Simulation summary

At the r²SCAN+rVV10 level, BaLaCu2Sb2 (P-3m1) shows an ε″ (interband, 3 eV) of 9.4 and an ε″ (interband, 5 eV) of 9.1.

At the r2SCAN level, BaZn2GaAl (I-4m2) shows a 5p orbital population per Ba atom (occupied states) of 6.0, an occupied Ba 5p band center relative to the Fermi level of -13.28 eV, a 3d orbital population per Zn atom (occupied states) of 10, an occupied Zn 3d band center relative to the Fermi level of -7.32 eV, a 4s orbital population per Ga atom (occupied states) of 1.5 and an occupied Ga 4s band center relative to the Fermi level of -5.87 eV.

At the r2SCAN level, CrIn2S4 (Imma, no. 74) shows a rigidity modulus of 24.0 GPa, an E of 64.9 GPa, a Poisson's ratio ν of 0.35, a D_calc of 4.45 g/cm3, a modulus of hydrostatic compression of 73.2 GPa and an A^U of 1.4. As measured, CrIn2S4 (spinel, Fd-3m) has a density of 4.58 g/cm³ (X-ray density).

According to r²SCAN shifted to the HSE06 gap, PrAs2 (P21/c, no. 14) (remark: 4f levels left out) has a calculated energy difference ΔE (absorption onset minus band gap) of 0.82 eV, a direct optical absorption onset E_onset at 10 μm⁻¹ of 1.42 eV, an α at 589 nm (direct transitions only) of 35 per μm and an ideal solar cell efficiency for a 0.5 μm thick absorber with direct absorption only of 2.4 %.

At the r2SCAN level, Al19Ni5Gd3 (Cmcm, no. 63) shows a plasma energy of 2.52 eV, an RMS Fermi velocity of 4.00 ×10⁵ m/s, a ρ_0 × λ of 33.6 ×10⁻¹⁶ Ω m², a min. plasma freq. of 1.60 eV, a largest principal plasma frequency of 3.56 eV and a ρ_0λ along the best axis of 17.9 ×10⁻¹⁶ Ω m².

According to r2SCAN, FrRb2Au3 (P4/mmm) has an E_f of -0.30 eV atom⁻¹.

At the HSE06 level, C10H16MnO9S (P21, no. 4) shows a calculated VBM–CBM gap of 4.41 eV.

According to r2SCAN, Sc6MnCo2 (Immm) has a density of states at the Fermi level of 0.90 per eV per atom.